DFT results

Compound, Space group, Theory, Remark, Hill-averaged shear modulus G_H [GPa], Hill-averaged Young's modulus [GPa], Hill-averaged Poisson ratio, v_L (polycrystal) [km s⁻¹], Transverse elastic wave velocity in the polycrystal [km s⁻¹], Elastic Debye temperature θ_D [K]
Ag6Al, "C2/m, #12", GFN1-xTB (tight binding), doubtful: it relaxed to a cell whose proportions differ from the given one's by over 8%, 21.70, 60.49, 0.394, 3.781, 1.584, 201.7